First-principles data

Calculations on InRhHf₂ (P4/mmm) with r2SCAN yield a ΔH_f of -0.52 eV/atom.
Calculations on ZrHf₅N₅ (C2/m) with r2SCAN yield a ΔH_f of -1.75 eV/atom.